DFT results

| Compound | Symmetry | Functional | Remark | Heat of formation [eV per atom] |
|---|---|---|---|---|
| BiS₆Sb₃ | C2/c | HSE | doubtful: it includes the strain energy of another functional's geometry | 0.1 |